DFT results

formula & functional & result \\
\hline
CsCl (110)/trigonal SiO2 (10-11) interface, coincidence cell 2 & r2SCAN+rVV10 & shortest nearest-neighbour distance across the interface 2.12 Å \\
Cmcm LaRh(010) on I-42d AgGaSe2(110) & r2SCAN+rVV10 & shortest nearest-neighbour distance across the interface 2.39 Å; potential step due to the interface dipole -1.77 eV \\
RhSi (111)/Bi2O2Se (112) interface & r2SCAN+rVV10 & shortest nearest-neighbour distance across the interface 1.69 Å; potential step due to the interface dipole 1.36 eV \\
Ag (111)/tetragonal ZrO2 (100) interface, coincidence cell 4 & r2SCAN+rVV10 & shortest nearest-neighbour distance across the interface 2.43 Å; potential step due to the interface dipole 0.846 eV \\
ZrSe2 (0001)/Si (100) interface, coincidence cell 3 & r2SCAN+rVV10 & shortest nearest-neighbour distance across the interface 2.47 Å; potential step due to the interface dipole 0.434 eV \\
Y2BiO2 (001)/MgTe (11-20) interface, coincidence cell 3 & r2SCAN+rVV10 & shortest nearest-neighbour distance across the interface 3.37 Å; potential step due to the interface dipole -0.427 eV \\
InSb (111)A/WS2 (0001) interface & r2SCAN+rVV10 & shortest nearest-neighbour distance across the interface 3.33 Å \\
CoSi2 (111)/NaNO3 (0001) interface & r2SCAN+rVV10 & shortest nearest-neighbour distance across the interface 1.59 Å; potential step due to the interface dipole 0.663 eV \\
Ag (100)/PrCuS2 (011) interface & r2SCAN+rVV10 & shortest nearest-neighbour distance across the interface 2.51 Å; potential step due to the interface dipole -0.0174 eV \\
ScPt3 (110)/CuCrO2 (01-12) interface & r2SCAN+rVV10 & shortest nearest-neighbour distance across the interface 2.12 Å; potential step due to the interface dipole 0.563 eV \\
Fm-3m LaTe(100) on R-3m CaCN2(11-20) & r2SCAN+rVV10 & shortest nearest-neighbour distance across the interface 2.60 Å; potential step due to the interface dipole 1.26 eV \\
Zr3O (0001)/Bi2Te3 (0001) interface & r2SCAN+rVV10 & shortest nearest-neighbour distance across the interface 2.82 Å \\
SrO2 (001)/cubic C (100) interface, coincidence cell 2 & r2SCAN+rVV10 & shortest nearest-neighbour distance across the interface 1.22 Å; potential step due to the interface dipole 0.813 eV \\
Au (110)/Li3NbO4 (100) interface, coincidence cell 3 & r2SCAN+rVV10 & shortest nearest-neighbour distance across the interface 2.43 Å; potential step due to the interface dipole 0.989 eV \\
YP (100)/Si (100) interface & r2SCAN+rVV10 & shortest nearest-neighbour distance across the interface 2.29 Å; potential step due to the interface dipole -0.576 eV \\
Re (0001)/NdAlO3 (10-14) interface, coincidence cell 3 & r2SCAN+rVV10 & shortest nearest-neighbour distance across the interface 2.05 Å; potential step due to the interface dipole 0.997 eV \\
MnAs (10-11)/BaPdS2 (110) interface & r2SCAN+rVV10 & shortest nearest-neighbour distance across the interface 2.36 Å; potential step due to the interface dipole 0.337 eV \\
PrHg (100)/RbF (100) interface, coincidence cell 2 & r2SCAN+rVV10 & shortest nearest-neighbour distance across the interface 2.54 Å; potential step due to the interface dipole 3.14 eV \\
TiSi2 (010) [Cmcm]/CaAgAs (10-10) interface & r2SCAN+rVV10 & shortest nearest-neighbour distance across the interface 2.46 Å; potential step due to the interface dipole 0.340 eV \\
Im-3m Li(110) on P-62m TaN(11-20), fit 3 & r2SCAN+rVV10 & shortest nearest-neighbour distance across the interface 1.92 Å \\
ZrSi (001)/MgGeO3 (110) interface & r2SCAN+rVV10 & shortest nearest-neighbour distance across the interface 1.76 Å; potential step due to the interface dipole -0.112 eV \\
P4/nmm CuMnAs(001) on P-4m2 Si3Ge(110) [diamond structure (100)] & r2SCAN+rVV10 & shortest nearest-neighbour distance across the interface 2.32 Å; potential step due to the interface dipole -0.552 eV \\
Mo (110)/Si2N2O (110) interface & r2SCAN+rVV10 & shortest nearest-neighbour distance across the interface 2.24 Å; potential step due to the interface dipole -0.121 eV \\
Au (111)/Ca2SiO4 (010) interface & r2SCAN+rVV10 & shortest nearest-neighbour distance across the interface 2.26 Å; potential step due to the interface dipole 1.50 eV \\
P63/mmc NiSb(10-10) on F-43m AlSb(110) & r2SCAN+rVV10 & shortest nearest-neighbour distance across the interface 2.53 Å; potential step due to the interface dipole 0.252 eV \\
Bi2OS2 (001)/Si (100) interface, coincidence cell 3 & r2SCAN+rVV10 & shortest nearest-neighbour distance across the interface 2.16 Å; potential step due to the interface dipole -0.619 eV \\
NiAs (10-10)/LiTa3O8 (110) interface & r2SCAN+rVV10 & shortest nearest-neighbour distance across the interface 1.96 Å; potential step due to the interface dipole -0.233 eV \\
W5Si3 (110)/Al2TiO5 (010) interface & r2SCAN+rVV10 & shortest nearest-neighbour distance across the interface 1.72 Å; potential step due to the interface dipole -0.0614 eV \\
TiC (100)/Ag2BaGeS4 (001) interface & r2SCAN+rVV10 & shortest nearest-neighbour distance across the interface 2.29 Å; potential step due to the interface dipole -0.185 eV \\
Nb (100)/CaPdF6 (11-20) interface, coincidence cell 2 & r2SCAN+rVV10 & shortest nearest-neighbour distance across the interface 2.01 Å; potential step due to the interface dipole -3.56 eV \\
HfTe3 (001)/LaCuOS (102) interface & r2SCAN+rVV10 & shortest nearest-neighbour distance across the interface 3.45 Å; potential step due to the interface dipole 1.03 eV \\
NbAs2 (20-1)/Xe (111) interface, coincidence cell 3 & r2SCAN+rVV10 & shortest nearest-neighbour distance across the interface 3.85 Å; potential step due to the interface dipole 0.264 eV \\